DFT results

r2SCAN meta-GGA run on BaCu9Sn4 [I4/mcm], (001) surface finished: r2SCAN molecular adsorption energy of H2 = -0.06 eV